{"compound": "the reaction CHNH2* → CHNH* + H* on Ni(111)", "method": "r²SCAN+rVV10//rev-vdW-DF2", "remark": "the same calculation in rev-vdW-DF2 missed its lab check", "activation barrier from the adsorbed reactant [eV]": 1.03}